First-principles data

We ran AMSET without the carriers' screening of phonons (r2SCAN's bands fitted to HSE06's, with spin-orbit coupling) on Cu2Ta4O11 (C2/c) and found that its μp at 900 K from AMSET is 1 cm2/V·s, its AMSET-calculated p-type power factor maximized over carrier concentration at 900 K is 1.2 μW/(cm K²), its Seebeck coefficient calculated with AMSET at 900 K and a hole concentration of 10¹⁹ cm⁻³ is 459 μV/K, its figure of merit zT at 900 K and optimal hole doping, using an assumed value of κl is 0.10, its μh (AMSET, 900 K, second-best axis) is 1 cm2/V·s and its polar optical phonon scattering rate of holes in the pure crystal at 900 K is 926.9 per ps.
When TiGe2O6 (C2/c) is calculated with AMSET without the carriers' screening of phonons (r2SCAN's bands fitted to HSE06's, with spin-orbit coupling), the μp at 900 K from AMSET is 0.0 cm2/V·s, the AMSET-calculated p-type power factor maximized over carrier concentration at 900 K is 1.6 μW/(cm K²), the Seebeck coefficient calculated with AMSET at 900 K and a hole concentration of 10¹⁹ cm⁻³ is 613 μV/K, the figure of merit zT at 900 K and optimal hole doping, using an assumed value of κl is 0.14, the μh (AMSET, 900 K, second-best axis) is 0.0 cm2/V·s and the polar optical phonon scattering rate of holes in the pure crystal at 900 K is 973.9 per ps.
We ran AMSET without the carriers' screening of phonons (r2SCAN's bands fitted to HSE06's, with spin-orbit coupling) on Al4C2SeS (I-4) and found that its μp at 900 K from AMSET is 7 cm2/V·s, its AMSET-calculated p-type power factor maximized over carrier concentration at 900 K is 26.8 μW/(cm K²), its Seebeck coefficient calculated with AMSET at 900 K and a hole concentration of 10¹⁹ cm⁻³ is 559 μV/K, its figure of merit zT at 900 K and optimal hole doping, using an assumed value of κl is 1.21, its μh (AMSET, 900 K, second-best axis) is 7 cm2/V·s and its polar optical phonon scattering rate of holes in the pure crystal at 900 K is 233.3 per ps.
When Sr₃P₄ (Fdd2) (temperature: 900, bands: hse06, carriers: holes, doping: 19) is calculated with AMSET without the carriers' screening of phonons (r2SCAN's bands fitted to HSE06's, with spin-orbit coupling), the μp at 900 K from AMSET is 1 cm2/V·s, the μh (AMSET, 900 K, second-best axis) is 2 cm2/V·s, the ratio of POP to total scattering rate for holes in the pristine crystal at T = 900 K is 94 %, the polar optical phonon scattering rate of holes in the pure crystal at 900 K is 445.5 per ps, the AMSET carrier mobility at a p-type doping level of 10¹⁹ cm⁻³ and T = 900 K is 1 cm2/V·s and the AMSET electrical conductivity at 900 K for a hole concentration of 10¹⁹ cm⁻³ is 2 S/cm.